Task: estimate the rev-vdW-DF2 result for SiH3SiH2 adsorbed on Si-terminated CoSi2(111) precovered with 5.4 Co per nm² (1.12 nm² cell) (remark: this method missed its lab check on clean surfaces).
Answer: formation energy (against SiH4(g) and H2(g)) -2.97 eV

Task: estimate the HISS result for V_O near the Al2O3/InP(001) interface (In-terminated InP) (3.3 Å into the amorphous Al2O3 from interface 2, the lower cation-terminated (001) face of InP against Al2O3, at a site bonded to 3 Al, Fermi level at the VBM of InP, against O2 molecules) (remark: one site in one model; a nearby site is lower; a lower state of another sort isn't counted; includes a wider rearrangement of the stack; a lower structure may be missing; not checked against measurements).
Answer: formation energy (charge +2) 3.31 eV

Q: What does HSE06 give for a substitutional nitrogen impurity (N_O) in an amorphous oxide of Ga and Zn in the atomic ratio 1:1 (mean across 3 sites, defect anion's nearest neighbours 2 Ga and 2 Zn, Fermi level at Ec, referred to ½N2 and ½O2) (remark: a learned potential made the glass; not checked against measurements, and a related check on crystals missed; a single hole may be bound too weakly)?
A: The formation energy (charge 0) is 4.74 eV.

Q: What does RPBE//rev-vdW-DF2 give for SiH3SiH2 adsorbed on Ni/Si-terminated NiSi(111) precovered with 6.9 Cl per nm² (1.16 nm² cell) (remark: the same calculation in rev-vdW-DF2 missed its lab check on clean surfaces)?
A: The formation energy (against SiH4(g) and H2(g)) is 0.44 eV and the change in adsorption energy from the clean surface (positive if weaker) is 0.82 eV.